Simulation summary

[PET-OMAD-S+D3(BJ) (machine-learned potential)] In3PAs2 in Imm2, #44, +0.8% biaxial strain in the (001) plane: E_strained − E_unstrained = 0.780 meV per atom, half-trace of the in-plane stress tensor (compression negative) = 0.585 GPa
[PBEsol+DMFT] Fe3Co2Al3 in R3m, at 3 GPa: largest long-lived d-shell local moment in the paramagnetic state = 2.251 μB, largest unscreened (instantaneous) d-shell local moment = 2.562 μB
[PBEsol] ZnNiO2 in Pmmm, #47: maximum site-projected spin moment = 1.331 μB
[PET-OMat-S (machine-learned potential)] Sc2PdAg in Fm-3m, #225: longitudinal sound velocity vl (polycrystalline) = 4.402 km s⁻¹, polycrystalline transverse sound velocity = 1.980 km s⁻¹, θD from the mean sound velocity = 248.3 K
[revM06] NiAs-type BaO in P63/mmc: calculated Eg^dir = 5.431 eV, 50th-percentile optical transition energy = 11.02 eV; vs experimental value: BaO (NaCl type, Fm-3m): smallest direct gap 3.98 eV (single crystal, 2 K, direct gap at X point)
[r2SCAN] Sr3TiFe2O9 in P4/mmm: real part of the complex refractive index at 589 nm = 2.782, real part of the complex refractive index at 193 nm = 1.421, k at 193 nm = 0.787
[PBEsol] TaNbN2 in Imm2, #44: me* = 0.45 mₑ
[MACE-MPA-0+D3(BJ) (machine-learned potential)] Ca2LaRuO6 in P-1, #2 (remark: doubtful): formation energy from the elements = -2.59 eV atom⁻¹
[r2SCAN] Cu2CdSiSe2Te2 in Fmm2, #42, -2.25% biaxial strain in the (100) plane: V/N = 24.5 Å³/atom
[vdW-DF-C09] Sr2SiO4 in I4/mmm (remark: without LO-TO splitting): maximum zone-center phonon frequency (no LO-TO splitting) = 628 cm^-1
[PBEsol] CoPdZrSi2 in F222, #22, I-4m2 order: V/N = 14.3 Å³/atom
[HSE06] W4Cr9 in R-3m, -2.4% biaxial strain in the (0001) plane: calculated energy band gap = 0.00 eV